Formula	System	Theory	Remark	Result
bare NiAl(110)	surface Ni atom (bonded to 6 Al and 4 Ni, and to I of the adsorbate; 0.2 Å below the adsorbate-free surface's top heavy atom; one of 3 alike) beside reacted TiI4 (split into I3Ti (on Ni) and I (on Al and Ni)), coverage 1.08 per nm²	PBEsol ΔSCF on r²SCAN+rVV10 geometries	its lab check passed, but had no case like this; other products may be lower	core-level Ni 2p3/2 binding energy (from the Fermi level, calibrated to one measured line) 852.63 eV; core-level Ni 2p3/2 binding-energy shift (relative to the substrate's own line) -0.25 eV
clean (010) face of orthorhombic NiSi (Pnma, shortest axis b)	surface Ni atom (bonded to 4 Si, and to Cl of the adsorbate; 0.3 Å above the adsorbate-free surface's top heavy atom; one of 2 alike) beside reacted SnCl4 (split into Cl2Sn (on Ni and Si) and 2 × Cl (on Si)), coverage 0.89 per nm²	RPBE ΔSCF on r²SCAN+rVV10 geometries	its lab check passed, but had no case like this; the thin slab distorts; the surface is metastable, as it has a lower form; its calibration, in a metal, may not carry over; other products may be lower	core-level Ni 2p3/2 binding energy (from the Fermi level, calibrated to one measured line) 852.79 eV